[DFT-r2SCAN] MgCo2Al3 (space group P4/mmm): states at the Fermi level per eV per atom of its element (Co 3d) = 0.40, states at the Fermi level per eV per atom of its element (Al 3p) = 0.25